Calculations on LiMg<sub>2</sub>Cd<sub>2</sub>AlTe<sub>6</sub> (space group C222, No. 21) with r2SCAN with spin-orbit coupling yield a coefficient of the k-linear term in the conduction-band-edge spin splitting calculated with r2SCAN of 0.15 eV Å, a relative weight of the Rashba component in the r2SCAN conduction-band-edge spin texture of 0.00 %, a fraction of the CBM spin texture along a single axis (r2SCAN) of 58 %, an overall weight of one spin axis in the CB-edge spin texture with the r2SCAN meta-GGA of 58 % and a valley splitting Δ<sub>v</sub> of the valence band edge at the r²SCAN level of 0.000 meV.